1. Hf<sub>3</sub>Si<sub>2</sub> in P4/mbm: r2SCAN N(E) within ~0.4 eV of E<sub>F</sub> 0.614 states/eV per atom
2. CdO in P42/mnm, neutral O interstitial, 32-atom cell, O-rich: r2SCAN formation energy 0.94 eV
3. Al<sub>6</sub>As<sub>5</sub>Sb in P3m1, neutral As vacancy (V<sub>As</sub>) (site 2 of 5), 36-atom cell: PBE mean outward displacement of first-shell atoms from the defect site -0.475 Å, largest displacement of a host atom 1.361 Å
4. AlCu in P6<sub>3</sub>/mmc, Au replacing Cu (Au<sub>Cu</sub>), 12.5% Au: PBEsol N(E) within ~0.4 eV of E<sub>F</sub> 0.243 states/eV per atom
5. InAl4Sb5 in Cm, Ti substituting for Al (site 3 of 4), 1 in 12: PBEsol (remark: doubtful) substitutional energy 1.08 eV
6. Al<sub>3</sub>InPAs<sub>3</sub> in Pm: PBE calculated largest energy gap near the Fermi level 1.496 eV, calculated occupied-unoccupied gap 1.496 eV
7. ThSc<sub>3</sub>As<sub>4</sub> in Pm-3m: TPSS N(E) within ~0.4 eV of E<sub>F</sub> 0.297 states/eV per atom
8. CuAl<sub>7</sub> in P2/m, neutral Cu on the Al site (Cu<sub>Al</sub>) (site 5 of 5), 32-atom cell, Cu-rich: PBE (remark: doubtful: it includes the strain energy of another functional's geometry) formation energy -0.34 eV
9. FeCoSi4 in R-3m, (11-20) surface, 5.6 Å film: PBE (remark: doubtful) WF 4.62 eV
10. monoclinic KAuCl4 in P2_1/c, Au(i)⁰ defect, 24-atom cell, from the pure elements: PET-OMat-S (machine-learned potential) formation energy 0.62 eV
11. Janus PtSSe in P3m1, sheet, 1 layer: LDA (remark: doubtful) ionization energy 5.85 eV
12. Sr2HfZrN4 in C2/m, (010) surface, 8.3 Å film: LDA EA 1.93 eV